Calculated properties

Formula; Case; Method; Remark; Result
w-aluminum nitride; complex of N-site C and Al-site Ca, charge +1, spin 1/2, about Cs symmetry, nucleus: Al with 4 N at 1.86 to 1.94 Å, 1.94 Å from the atom with the most spin; PBEsol on HSE06 geometries; this charge is never the stable one; "²⁷Al quadrupolar coupling constant 7.79 MHz; Voronoi atomic spin population ρ 0.001 electrons"
corundum (aluminum oxide); complex of O-site Cl and Al-site Y, charge 0, spin 1/2, about C1 symmetry, nucleus: Al with 6 O at 1.83 to 2.02 Å, 2.89 Å from the atom with the most spin; PBEsol on HSE06 geometries; "this charge is never the stable one; the sign means little, as η is near 1"; ²⁷Al quadrupolar coupling constant -3.45 MHz